Within r²SCAN, TiSi2 (Strukturbericht C54), (131) twin boundary, P on Ti site (substitution at the Ti position 0.8 Å out of the GB plane, 1 solute/0.73 nm², a-axis shortest, c-axis longest) (remark: not checked against measurements) is found to have a solute binding energy relative to a substitutional site in bulk TiSi2, negative if bound of -1.15 eV.